{"compound": "tetragonal Ag2 O4 Sr1", "space_group": "I4₁/a", "system": "holes", "method": "HSE06 with spin–orbit coupling", "remark": "The holes are so heavy that they may hop rather than move in bands, which the calculation assumes", "highest power factor normalised by the relaxation time at 300 K [×10¹⁰ W/(m K² s)]": 16, "highest power factor normalised by the relaxation time at 600 K [×10¹⁰ W/(m K² s)]": 18, "highest power factor normalised by the relaxation time at 900 K [×10¹⁰ W/(m K² s)]": 19}